{"compound": "niobium nitride (NbN)", "space_group": "No. 187", "system": "gold impurity atoms dissolved, rich limits set by the pure elements or spontaneous vacancies, ignoring other compounds", "method": "optB86b-vdW on r2SCAN geometries", "remark": "the same calculation in r2SCAN missed its lab check; this route is in doubt", "equilibrium activation energy of diffusion by N vacancies, from its most stable site (Nb-rich) [eV]": 7.17, "equilibrium activation energy of diffusion by N vacancies, from its most stable site (N-rich) [eV]": 15.18}
{"compound": "amorphous In-Ga-Zn oxide (In:Ga:Zn = 4:1:1)", "system": "O atom (bonded to 3 In; 2.45 Å from the defect) at an O vacancy holding one H (charge -1; as H on metal; the missing O was bonded to 3 In; nearest metals In at 1.4 Å, In at 2.2 Å, In at 2.6 Å, In at 3.6 Å and Ga at 3.8 Å)", "method": "HSE06 on r2SCAN geometries", "remark": "such values missed their lab check; a learned potential made the glass; metals trap two of the electrons, and in HSE06 such forms are almost never as stable as charge +1; includes a lasting rearrangement of the glass", "quadrupole coupling C_Q of ¹⁷O [MHz]": 3.78}
{"compound": "Ti2N", "space_group": "P42/mnm", "system": "Ir migration by the vacancy mechanism, on Ti's site, paired with a vacancy of Ti", "method": "RPBE on r2SCAN geometries", "remark": "not checked against measurements", "solute-vacancy binding energy (positive if they attract) [eV]": 0.54}
{"compound": "amorphous Ga-Zn oxide (Ga:Zn = 2:1)", "system": "Ga atom (bonded to 5 O; to 4 O without the defect; 3.93 Å from the defect) at an O vacancy (charge 0; the missing O was bonded to 2 Ga and 2 Zn; nearest metals Zn at 2.1 Å, Ga at 2.2 Å, Ga at 2.2 Å, Zn at 2.3 Å and Ga at 3.5 Å)", "method": "LAK on r2SCAN geometries", "remark": "such values missed their lab check; a learned potential made the glass; the sign means little, as η is near 1", "quadrupole coupling C_Q of ⁷¹Ga [MHz]": -14.1}
{"compound": "WSi₂(112) surface reaction SiF₄* → SiF₃* + F* (tetragonal structure, Si-terminated slab, 9.6 at./nm² of preadsorbed F)", "system": "1.24 nm² cell", "method": "harmonic transition-state theory on r2SCAN+rVV10//rev-vdW-DF2", "remark": "the same calculation in rev-vdW-DF2 missed its lab check on clean surfaces' barriers; the surface itself rearranges; may include a further rebuilding of the surface", "log10 of the forward rate constant in s⁻¹ (200 °C)": -13.3, "log10 of the forward rate constant in s⁻¹ (300 °C)": -9.0, "log10 of the forward rate constant in s⁻¹ (400 °C)": -6.0, "log10 of the reaction probability per collision from the gas (300 °C, if the layer doesn't block it)": -20.9}
{"compound": "the gas-phase dissociative electron attachment e⁻ + PMe2(NHtBu) → PMe(NHtBu)⁻ + CH3", "method": "CCSD(T)//ωB97X-D3(BJ)", "remark": "not checked against measurements", "thermochemical threshold energy at 0 K [eV]": 2.41}
{"compound": "W", "space_group": "No. 223", "system": "vacancy-mediated calcium diffusion, on W's site, paired with a vacancy of W", "method": "r2SCAN", "Bader charge of Ca (at the transition state) [e]": 1.09, "magnetic moment of Ca (at the transition state) [μB]": 0, "relaxation volume (at the transition state) [Å³]": 0.6, "shortest Ca-W distance (at the transition state) [Å]": 2.55}
{"compound": "tetragonal HfO₂", "system": "bromine at the oxygen position", "method": "r2SCAN", "remark": "this charge state isn't settled", "distance from the Br atom to its nearest neighbour, O (charge +7) [Å]": 1.74, "displacement of the Br atom from the lattice site (charge +7) [Å]": 0.34}
{"compound": "the first transition state in the aqueous cleavage of the Si-Ge bond of Si(GeH3)2(OH)-GeH3 (a cluster model of SiGe) by water (helped by H3PO4)", "system": "3 further explicit waters, etchant at 1 mol/L, direct path with no adduct; at this point: Si-O forms, Si-Ge breaks and H transfer", "method": "ωB97M-V/SMD//B3LYP-D4", "Si-Ge Wiberg bond order (bond to the leaving group)": 0.16, "intrinsic atomic orbital charge on the central Si [e]": 1.06, "intrinsic atomic orbital charge on the leaving Ge [e]": -0.34, "Si-O Wiberg bond order (forming bond)": 0.67}
{"compound": "SiBr₂N(CH₃)₂* dissociation to N(CH₃)₂* + SiBr₂* on Mo₅Si₃(110)-Si", "method": "optB88-vdW//rev-vdW-DF2", "remark": "not checked against measurements", "reaction energy (each species adsorbed separately) [eV]": -0.58}
{"compound": "hafnium boride (HfB₂)", "space_group": "No. 191", "system": "potassium impurity atoms dissolved, rich limits set by the pure elements or spontaneous vacancies, ignoring other compounds", "method": "optB86b-vdW on r2SCAN geometries", "remark": "the same calculation in r2SCAN missed its lab check; may not be converged with the cell's size; this route is in doubt", "equilibrium activation energy of diffusion by Hf vacancies, from its most stable site (Hf-rich) [eV]": 10.60, "equilibrium activation energy of diffusion by Hf vacancies, from its most stable site (B-rich) [eV]": 7.48}
{"compound": "gaseous Sn(MeCp)2⁻", "system": "doublet, rearranged, anion of: bis(methylcyclopentadienyl)tin", "method": "ωB97X-D3(BJ)", "Hirshfeld charge on the Sn atom [e]": 0.13, "Hirshfeld spin population on the Sn atom": 0.77}